DFT results

formula; space group; case; method; result
LaH2Cl; R-3m; -; HSE06+D3(BJ); "calculated Eg^dir 3.529 eV; direction-averaged hole mass mh (harmonic mean) 0.421 m_e"
C5FeO5; C2/c; -1% (001) biaxial strain; r²SCAN+D3(BJ); "elastic strain energy 0.150 meV atom⁻¹; mean in-plane stress σ∥ (positive = tensile) -0.166 GPa"